Simulation summary

H-terminated Ge(001)-(2×1), reaction Si2H6(g) + H* → SiH3* + SiH4(g) (exchange with a surface group; the molecule's Si atom gives one of its own H atoms to the leaving group, and takes the surface's) at a surface Sn atom next to Ge, 2.56 nm² surface cell | r2SCAN+rVV10 (remark: not checked against measurements) | adsorption energy of the reactant before it reacts (negative values mean binding): -0.35 eV | reaction energy ΔE, separated reactants → separated products: -0.46 eV | ΔE_rxn from the separated reactants to the adsorbed products, prior to desorption: -0.65 eV | desorption energy of the gaseous product: 0.19 eV
zinc-blende Si0.5Ge0.5, complex of antimony substituting for silicon and an interstitial fluorine atom, an ordered alloy, charge 0, Cs symmetry, local vibrational mode: the 2nd highest of 5 found about its light atoms, mostly of atoms other than the defect's F | PBEsol at r2SCAN's lattice (remark: the defect has a further local mode, which wasn't calculated) | harmonic wavenumber for a supercell of 64 lattice sites with single-k-point sampling: 417 cm^-1
amorphous Ga2O3, 72 Ga atoms, undefected host, quenched structure no. 7 | r²SCAN (remark: not checked against measurements; a learned potential made the glass) | initial-state Ga 1s core-level shift (CLS) from the mean binding energy of all Ga sites, averaged over the 37 with 4 O nearest neighbours: 0.09 eV | initial-state Ga 1s core-level shift (CLS) from the mean binding energy of all Ga sites, averaged over the 29 with 5 O nearest neighbours: -0.09 eV | initial-state Ga 1s core-level shift (CLS) from the mean binding energy of all Ga sites, averaged over the 6 with 6 O nearest neighbours: -0.10 eV
YAl3N4 [Cm], Ce on Al's site, an ordered alloy, on the 2a site with 4 N neighbours at a mean 1.96 Å | r2SCAN with HSE06 band edges (remark: not checked against measurements) | q_max (stable charge states): 1 e
HfZrO4 [Pc], Al on Hf's site next to Ti on Hf's site, polar orthorhombic phase, Hf and Zr in alternate (001) planes, charge 0, spin 1/2, about C1 symmetry, nucleus: O with 1 Ti at 1.84 Å, 1 Zr at 2.26 Å and 1 Hf at 2.37 Å, 2.77 Å from the atom with the most spin | HSE (remark: a lower, rearranged state exists) | local p-channel spin population (PAW-sphere projection): 0.029 electrons
freestanding (110)-oriented rutile SnO2 (P42/mnm) film 6 cation layers thick, In-doped on Sn sites in a 2×1 cell, 2 In and 1 O vacancy per 43 Å² cell, bare, dopants in the middle layers | one-shot HSE06 on r2SCAN+rVV10 orbitals and geometries (remark: not checked against measurements) | solution energy (taking up bixbyite In2O3 and giving off rutile SnO2): 1.110 eV per In
InAs(110) surface without adsorbates, reaction SiH4(g) → SiH3* + H* (dissociative adsorption; SiH3 goes to the As atom and H to the In atom) at two bonded surface atoms (bare In and bare As), 1.57 nm² surface cell | r2SCAN+rVV10 | product-state bond length of the newly formed Si–As bond: 2.37 Å | product-state bond length of the newly formed H–In bond: 1.75 Å
bare Rh(111) substrate, ordered monolayer of the alcohol C4H10O (R-OH → RO* + ½ H2, R = butyl) | optB88-vdW on rev-vdW-DF2 geometries (remark: this kind of calculation missed its lab check) | optimal packing density among 4.02, 4.6 and 5.36 (lowest energy per molecule): 4.02 molecules/nm²
the reaction AlBr2I* → AlBr2* + I* on Al-terminated D023-ZrAl3(110) | r2SCAN+rVV10//rev-vdW-DF2 (remark: the same calculation in rev-vdW-DF2 missed its lab check; the saddle is mainly another motion than the bond's breaking) | barrier height from the adsorbed reactant to the transition state: 0.06 eV | transition-state energy referenced to the vapour-phase reactant: -2.52 eV
TaN [P-6m2], gallium substituting for tantalum, Δμi ≤ 0 and vacancy E_f ≥ 0 as the only bounds on the rich limits, no limits from other compounds | PBEsol on r2SCAN geometries (remark: not checked against measurements) | defect formation energy of dissolved Ga, Ta-rich chemical potentials, bulk Ga reference: 3.99 eV | defect formation energy of dissolved Ga, N-rich chemical potentials, bulk Ga reference: 1.32 eV
bare hexagonal La2O3(0001), band of the C-H stretch of CH3 bonded to N (the 3rd highest in wavenumber of 3 such; one mode per cell) at the reacting site after the step SiMe3(NMe2) → SiMe3* + NMe2*, 1.2 nm² cell | GGA-PBEsol (remark: not checked against measurements; the product may have lower forms; rough, from few k-points) | sum of the two in-plane components of the infrared intensity per cell: 290 km/mol
ordered Mg0.5Zn0.5O [Pmc21], indium substituting for magnesium, ordered alloy | DD-RSH-CAM (remark: a lower state may be missing; a further charge may be stable; this method missed its lab check) | q_max (stable charge states): 1 e
Mo at the (11-21)[1-100] symmetric tilt grain boundary in hcp Ru, substitutional solute on the Ru site, 1.19 atoms nm⁻² | LAK + Landauer transport (remark: the same calculation in r2SCAN missed its lab check on pure metals' clean boundaries; may not be converged) | additional specific resistance due to the solute: 0.033 fΩ m² | areal resistance: 0.430 fΩ m² | R̄: 40.3 % | Landauer conductance per unit area: 0.9367 ×10¹⁵ S/m²
rhombohedral BaTiO3 [R3m], iron substituting for titanium | DD-RSH-CAM (remark: the carriers may be the host's own; a charge may not be stable; a further charge may be stable; this method missed its lab check) | q_max (stable charge states): 4 e
monoclinic-phase HfO2(010) between two Pt(111) electrodes, added F atom (bonded to 2 Hf at 2.13 Å and 1 Pt at 2.24 Å; 1.9 Å into the monoclinic HfO2(010) from the electrode's outer plane) at interstitial F (1.9 Å into the monoclinic HfO2(010) from the electrode's outer plane) in a stack | LAK ΔSCF on r2SCAN geometries (remark: atoms' shifts narrowly missed their lab check; one small model of the interface; the oxide's binding energies are probably too high) | F 1s BE (vs. EF, calibrated to one measured line): 684.91 eV
ferroelectric orthorhombic HfO2, complex of scandium substituting for hafnium and a vacant oxygen site, charge +2, spin 1/2, on the O site with 3 Hf at a mean 2.10 Å, about C1 symmetry, nucleus: O with 2 Hf at 2.15 to 2.24 Å and 1 Sc at 2.26 Å, with the most spin | r2SCAN on HSE06 geometries (remark: the electron may be partly the host's own; in a test radical the isotropic part was over 25% off the all-electron value) | ¹⁷O isotropic hyperfine coupling constant: -88.0 MHz | anisotropic ¹⁷O hyperfine coupling constant b (A∥ = a + 2b): -108 MHz
amorphous Ga-Zn mixed oxide with a molar Ga-to-Zn ratio of 1:2, Ga atom (neighbours O at 1.85, 1.89, 2.04 and 2.12 Å; H at 1.68 Å; nearest metal Zn at 2.92 Å; 1.68 Å from the defect) at an O vacancy holding one H (charge 0; as H on metal; the missing O was bonded to 1 Ga and 3 Zn; nearest metals Ga at 2.0 Å, Zn at 2.0 Å, Zn at 2.5 Å, Zn at 2.5 Å and Zn at 2.8 Å) | LAK on r2SCAN geometries (remark: not checked against measurements; a learned potential made the glass; the isotropic part lacks core polarization; this form is never the stable one in HSE06) | isotropic ⁶⁹Ga hyperfine interaction A_iso: 39.7 MHz | smallest-magnitude ⁶⁹Ga A-tensor principal value: 35.8 MHz | principal ⁶⁹Ga hyperfine coupling constant of intermediate magnitude: 36.0 MHz | ⁶⁹Ga hyperfine principal value (largest in magnitude): 47.1 MHz
cleavage of the Ge–O bond by aqueous HF2⁻ in the Ge(OH)3-OGe(OH)3 cluster model of GeO2, no further explicit waters, etchant at 1 mol/L, associative path | ωB97M-V/C-PCM//B3LYP-D4 (remark: this method missed its lab check; the vibrations don't confirm a saddle; with so few waters the separated reactants lie too high, so the etchant seems too reactive) | Gibbs free energy of TS2 (Ge–O bond cleavage with H transfer) relative to the separated reactants at 25 °C: 9.8 kJ mol⁻¹
Cu2Al3 [P-3m1], freestanding 0.41-nm-thick (11-20)-oriented thin film, 2-layer slab | PBEsol on rescaled r2SCAN geometries (remark: this method missed its lab check on elements' work functions) | WF: 4.52 eV
gas-phase reaction CuCl(C4H8O) → CuCl + C4H8O, thf: tetrahydrofuran | CCSD(T)//ωB97X-D3(BJ) (remark: not checked against measurements) | bond dissociation energy (BDE) at 0 K: 1.68 eV
gas-phase ligand exchange SiH2Br2 + SiH4 → 2 SiH3Br | PW6B95-D3(BJ)//ωB97X-D3(BJ) (remark: not checked against measurements) | ΔH of reaction at 298 K: 4.1 kJ mol⁻¹
unsupported 7-cation-layer slab model of the (0001) surface of α-Al2O3 (corundum, R-3c), Miller indices w.r.t. a = 4.8, b = 4.8, c = 13.0 Å, 2 by 2 supercell, clean, 1 V_O and 2 Ca_Al per 78 Å², dopants in the outermost cation plane | r2SCAN+rVV10 (remark: not checked against measurements) | effective coordination number averaged over Ca sites: 5.25 | mean calcium bond length ⟨d⟩: 2.426 Å | average Bader charge on the calcium atoms: 1.64 e | nearest-neighbor Ca–Ca distance: 5.24 Å | shortest Ca–vacancy distance d(Ca–V_O): 1.88 Å | mean change of the bond vectors well away from the dopants: 0.01 Å
amorphous In-Ga-Zn-O (In:Ga:Zn = 1:4:1), Ga atom (bonded to 5 O at 1.87 to 1.95 Å), undefected host, quenched structure no. 4 | LAK on r2SCAN geometries (remark: such values missed their lab check; a learned potential made the glass) | ⁷¹Ga quadrupolar coupling constant C_Q: 23.3 MHz
wurtzite AlN [P63mc], complex of germanium substituting for aluminum and hafnium substituting for aluminum, charge +1, spin 1/2, about C1 symmetry, nucleus: Hf with 4 N at 2.02 to 2.08 Å, part of the defect, 2.89 Å from the atom with the most spin | r2SCAN on HSE06 geometries (remark: this charge is never the stable one; the isotropic part lacks core polarization) | Hf-177 isotropic HFCC: 55.6 MHz | dipolar ¹⁷⁷Hf hyperfine coupling constant T (A∥ = a_iso + 2T): 17.9 MHz